## 3-atom Fe cluster on H-covered Si(100)-(2×1), each dimer atom bearing one H, lowest form found, including any reaction with the surface
DFT (PBEsol) results
remark: the same calculation in r2SCAN+rVV10 missed its lab check; an atom lies within the surface; it reacts with the surface, and a lower structure may well be missing
Eb = [n E_adatom/slab − E_cluster/slab − (n − 1) E_slab]/n: 0.13 eV
ΔE per atom relative to bulk metal: 1.19 eV
cluster binding energy per atom with respect to atoms in vacuum (> 0 if bound): 4.47 eV

## Rh_4 cluster on α-cristobalite SiO₂(101) with 4.9 single silanols per nm², lowest form found, unreacted with the surface
DFT (PBEsol) results
remark: the same calculation in r2SCAN+rVV10 missed its lab check; may include a change of the surface itself; the intact adatom is only metastable; rests on an intact structure that is metastable against reacting with the surface
Eb = [n E_adatom/slab − E_cluster/slab − (n − 1) E_slab]/n: 1.71 eV
energy cost of splitting off one atom as an isolated adatom: 2.94 eV